Calculated properties

Fe<sub>5</sub>GaAl<sub>2</sub> (101) surface (I4/mmm) / RPBE / RPBE-calculated hydrogen adsorption energy ΔE_H*: -0.57 eV / *CO adsorption energy ΔE from RPBE: -1.66 eV / RPBE-calculated ΔE<sub>ads</sub>(H) − ΔE<sub>ads</sub>(CO): 1.09 eV
Ba<sub>8</sub>Ac<sub>2</sub>In<sub>5</sub>SbO<sub>20</sub> (Pmmm) / r2SCAN / magnetic moment per atom: 0.00 Bohr magnetons per atom
GaV<sub>3</sub>O<sub>8</sub> (111) surface (Cm) / r²SCAN+U+rVV10 (remark: may be polar) / E<sub>surf</sub>: 0.98 J m-2
Zn4Te5S (Pmmn), no spin / r2SCAN / cell volume per atom: 27.0 Å³ per atom
Sc<sub>2</sub>N (10-14) surface (R-3m) / r2SCAN / WF: 2.69 eV
ScSbSi<sub>2</sub>Se<sub>6</sub> (R3) / HSE06 / computed band gap: 2.06 eV
CaNi<sub>5</sub>Pt<sub>42</sub> (P-6m2) / r2SCAN (remark: with spin-orbit coupling) / ΔE vs. competing phases: 32 meV per atom
chalcopyrite CuGaTe2 (I-42d), (102) surface / r²SCAN+rVV10 / E<sub>surf</sub>: 0.54 J m-2
Hf<sub>2</sub>In (P6<sub>3</sub>/mmc) / r2SCAN / modulus of rigidity (G): 53 GPa / Young's modulus of elasticity: 137 GPa
Pb<sub>2</sub>HfO<sub>6</sub> (Pbcn) / HSE06 / cell volume per atom: 13.1 Å³ per atom
HfCoAs (F-43m), (111) surface, no spin / r2SCAN (remark: may be polar) / E<sub>surf</sub>: 2.07 J m-2
CdTeI<sub>6</sub> (R3) / r²SCAN+rVV10 / cell volume per atom: 39.5 Å³ per atom
GePoO4 (I41/amd) / r2SCAN (remark: with spin-orbit coupling) / ΔE vs. competing phases: 50 meV per atom
Mn<sub>2</sub>O<sub>3</sub> (111) surface (Pbcn) / r2SCAN / E<sub>surf</sub>: 1.00 J m-2
Ca3GeI2 (C2/m) / r²SCAN+rVV10 / formation energy: -1.29 eV atom⁻¹
ZnNb<sub>7</sub>S<sub>16</sub> (P2/c) / r²SCAN+rVV10 (remark: the magnetic order is undecided) / maximum atomic magnetic moment μ<sub>max</sub>: 0.44 μ_B / saturation magnetic polarisation J<sub>s</sub>: 0.00 T / energetic preference for ferromagnetism over the lowest-lying alternative ordering: -3.8 meV per magnetic atom
CuGaGeS<sub>4</sub> (I-4) / HSE06 / magnetic moment per atom: 0.00 Bohr magnetons per atom
La<sub>3</sub>TaSeS<sub>6</sub> (P6<sub>3</sub>) / r2SCAN / computed band gap: 1.87 eV
GaO(OH) (P63mc) / r²SCAN+rVV10 / m<sub>e</sub>*: 0.33 m_e
Nd<sub>2</sub>CdTe<sub>4</sub> (310) surface (Fd-3m) / r2SCAN / E<sub>surf</sub>: 0.45 J m-2
NbGeAs (P4/nmm) / r²SCAN+rVV10 / formation energy: -0.54 eV atom⁻¹
coesite (SiO<sub>2</sub>), Na<sub>i</sub> / r²SCAN, against HSE06's band edges / donor CTL below the CB minimum: 1.42 eV / deepest defect energy level (above the VBM or below the CBM, whichever is closer): 1.42 eV
CsPd4Se2Cl4 (I-42m) / r2SCAN / modulus of rigidity (G): 8 GPa / Young's modulus of elasticity: 23 GPa
KLa<sub>2</sub>Ti<sub>6</sub>Bi<sub>10</sub> (Fmmm) / r²SCAN+rVV10 (remark: the magnetic order is undecided) / maximum atomic magnetic moment μ<sub>max</sub>: 0.07 μ_B / saturation magnetic polarisation J<sub>s</sub>: 0.01 T / abs(P(E<sub>F</sub>)): 6 % / energetic preference for ferromagnetism over the lowest-lying alternative ordering: 2 meV per magnetic atom